First-principles data

Task: estimate the HSE06 on r2SCAN+rVV10 geometries result for a free-standing (110) slab of tetragonal (P42/nmc) ZrO2 with 4 cation layers (hkl in the 3.6 × 3.6 × 5.2 Å cell setting, 2 H2O/26 Å² adsorbed on each face) (remark: not checked against measurements; sensitive to the arrangement of H).
Answer: absolute value of the vacuum-level discontinuity across the film 0.01 eV

Task: estimate the LDA on r2SCAN+rVV10 geometries result for a free-standing (100) slab of tetragonal (P42/nmc) HfO2 with 8 cation layers (hkl in the 3.6 × 3.6 × 5.2 Å cell setting, 3 HF/37 Å² adsorbed on each face) (remark: not checked against measurements; it may have no barrier to the lower form; sensitive to the arrangement of H; only metastable).
Answer: absolute value of the vacuum-level discontinuity across the film 0.00 eV